Computed values

GeP7 (P21/c), holes | r²SCAN with spin–orbit coupling (remark: The undoped crystal's own electrons and holes change the coefficient by 10 μV/K or more up to 10¹⁹ per cm³ at 900 K, and the second set's often at heavier doping and lower temperature too. Those values hang on the gap, and on giving electrons and holes the same relaxation time. r2SCAN usually makes a gap too narrow. HSE06 gives these bands a gap of 1.12 eV) | maximum power factor per unit relaxation time (PF/τ) at 300 K 4.2 ×10¹⁰ W/(m K² s) | maximum power factor per unit relaxation time (PF/τ) at 600 K 12 ×10¹⁰ W/(m K² s) | maximum power factor per unit relaxation time (PF/τ) at 900 K 20 ×10¹⁰ W/(m K² s)
MgTaNbO6 (P21212), temperature: 600 K | r2SCAN | force from third-order IFCs as % of that from second-order IFCs at classical thermal displacements 19 | 4ph percentage of the scattering rate of heat-carrying modes 6 | 100 × κ_C/(κ_P + κ_C) 26
NiMnCr2O6 (R3), temperature: 600 K | r²SCAN+U | κ_lat (a axis) 12 W/(m·K) | lattice thermal conductivity κ_l in the b direction 12 W/(m·K) | lattice thermal conductivity along the c axis 12 W/(m·K)
MgZnS2 (Pna21), temperature: 300 K | r2SCAN | median MFP of heat-carrying phonons 170 nm | κ-weighted median phonon speed 2.7 km s⁻¹ | τ_median of heat-conducting phonons 56 ps
Sm3CuSnS7 (P63) | r2SCAN | α_e 1.54 | polaron binding energy for electrons 51 meV | electron polaron effective mass 1.2 mₑ | Fröhlich coupling constant α for holes 1.60 | hole-polaron binding energy E_b 52 meV | h⁺ polaron eff. mass 1.4 mₑ
GaAl4Sb5 (Imm2) | r²SCAN+rVV10 | √⟨u_a²⟩ of Ga at 298 K 0.107 angstrom | root-mean-square displacement of gallium atoms along b at 298 K 0.107 angstrom | rms thermal displacement of Ga atoms parallel to c at 298 K 0.106 angstrom | √⟨u_a²⟩ of Al at 298 K 0.106 angstrom | root-mean-square displacement of aluminum atoms along b at 298 K 0.104 angstrom | rms thermal displacement of Al atoms parallel to c at 298 K 0.105 angstrom
Rb4PbO4 (P-1), temperature: 300 K | r2SCAN | κ_lat (a axis) 0.92 W/(m·K) | lattice thermal conductivity κ_l in the b direction 0.76 W/(m·K) | lattice thermal conductivity along the c axis 0.78 W/(m·K)
LuSF (R-3m) | r2SCAN | shortest Lu–F distance 2.29 angstrom | shortest Lu–S distance 2.68 angstrom
Pt6Si5 (P21/m) | r2SCAN (remark: without LO-TO splitting) | highest phonon wavenumber at q = 0 (without LO–TO splitting) 474 1/cm
YZnSn (P63/mmc) | HSE06 with spin–orbit coupling | undoped Seebeck coefficient at 300 K -12 μV/K | undoped Seebeck coefficient at 600 K -20 μV/K | undoped Seebeck coefficient at 900 K -26 μV/K
BaMg2Si2 (I4/mmm), negative charge carriers (e⁻) | r²SCAN with spin–orbit coupling (remark: The undoped crystal's own electrons and holes change the coefficient by 10 μV/K or more up to 10²¹ per cm³ at 300 K, up to 10²¹ at 600 K and up to 10²¹ at 900 K, and the second set's often at heavier doping and lower temperature too. Those values, of which some even have their sign reversed, hang on the overlap, and on giving electrons and holes the same relaxation time. r2SCAN can close a real gap. HSE06 gives these bands no gap) | Seebeck coefficient (1e+18 cm⁻³ doping, 600 K) -1 μV/K | Seebeck coefficient (1e+19 cm⁻³ doping, 600 K) -1 μV/K | Seebeck coefficient (1e+20 cm⁻³ doping, 600 K) -5 μV/K | Seebeck coefficient (1e+21 cm⁻³ doping, 600 K) -45 μV/K
CuInP2Se6 (copper indium phosphorus selenide) (P-31c), negative charge carriers (e⁻) | r²SCAN with spin–orbit coupling (remark: The undoped crystal's own electrons and holes change the coefficient by 10 μV/K or more up to 10¹⁸ per cm³ at 600 K and up to 10¹⁹ at 900 K, and the second set's often at heavier doping and lower temperature too. Those values hang on the gap, and on giving electrons and holes the same relaxation time. r2SCAN usually makes a gap too narrow. HSE06 gives these bands a gap of 1.22 eV) | Seebeck coefficient (1e+18 cm⁻³ doping, 900 K) -294 μV/K | Seebeck coefficient (1e+19 cm⁻³ doping, 900 K) -266 μV/K | Seebeck coefficient (1e+20 cm⁻³ doping, 900 K) -154 μV/K